First-principles data

PET-MAD-S 1.6+D3(BJ) (machine-learned potential) gives As<sub>3</sub>Ga<sub>8</sub>P<sub>4</sub>Sb [P3m1, #156] (on the lattice of In8P4As3Sb) a lowest q = 0 optical phonon frequency ν<sub>opt</sub> (minus sign if imaginary) of 30.39 cm-1. DFT (r2SCAN) predicts that Fe<sub>3</sub>Zn [P-6m2, #187] has a density of states within about 0.2 eV of the Fermi energy of 0.742 states/eV per atom and an average v<sub>F</sub> of 2.900 10⁵ m/s. DFT-PBEsol gives Ir<sub>6</sub>RuTi [P4/mmm, #123] an average volume per atom of 14.0 Å³/atom. TM gives MoNbPd [P4/nmm, #129] (-2% biaxial strain in the (001) plane) an average volume per atom of 15.8 Å³/atom. As measured, CdSe (P63mc) has a band gap of 1.74 eV (α, 298 K). mBJ predicts that wurtzite CdSe has a calculated band gap of 1.96 eV. hybrid DFT (HSE06) predicts that RaB2H6 [R3m] (remark: doubtful: it includes the strain energy of another functional's geometry) has an enthalpy of formation of -0.40 eV atom⁻¹. r²SCAN+D3(BJ) gives romarchite (OSn) (-1% uniaxial strain along [110]) a lowest q = 0 optical phonon frequency ν<sub>opt</sub> (minus sign if imaginary) of 116.4 cm-1. hybrid DFT (HSE06) gives CsSSbTe [R3m, #160] a calculated band gap of 1.41 eV. MS-PBEl predicts that CdSe<sub>2</sub>Sn [P4/mmm, #123] has a density of states within about 0.4 eV of the Fermi energy of 0.174 states/eV per atom and a ΔH<sub>mix</sub> relative to CdSe (Fm-3m) and SnSe (Fm-3m) of 7.864 meV per atom. DFT (r2SCAN) gives GaGeNaSSe<sub>3</sub> [P1, #1] a crystal density of 3.821 g/cm3, a mean nearest-neighbor separation of 2.369 Å, an a of 6.302 Å, a unit-cell edge length b of 6.343 Å, a lattice constant c of 6.447 Å and a mean S–neighbor distance (2 nearest neighbors) of 2.257 Å. LC-ωPBE+SOC gives Al<sub>5</sub>As<sub>3</sub>In<sub>2</sub>Sb<sub>4</sub> [R3m, #160] a calculated band gap of 5.33 eV. r²SCAN+rVV10 gives CaCu<sub>2</sub>S<sub>2</sub> [P-3m1, #164] an average volume per atom of 16.9 Å³/atom.